Crystal	Space group	Case	Method	Remark	Ionisation energy [eV]
t-hafnium(IV) oxide	-	(100) face, 5.3 Å film	WC	doubtful: the cell's symmetry or starting geometry may have kept it from a lower structure	4.71
KTaO₃ (potassium metatantalate)	R3̄, No. 148	(112̄0) face, 10.9 Å film	DFT-r2SCAN	-	6.79
Ca2NbN3	C2/c	(110) surface, 10.8 Å film	vdW-DF3-opt2	-	2.84
In4Se3S	-	Sb substituting for Se (site 3 of 3) in a sheet, 1 in 12	HISS	doubtful	6.61